First-principles data

[GW (G₀W₀@PBE)] Mg3ZnO4 (Cmmm): calculated smallest direct gap = 5.680 eV